HSE06 run on CaBiS2Br (C2/m), chlorine incorporated on the sulfur sublattice (4-fold site), substitution level 1/12 finished: calculated max. energy gap near EF = 2.494 eV, calculated E_LUMO − E_HOMO = 0.000 eV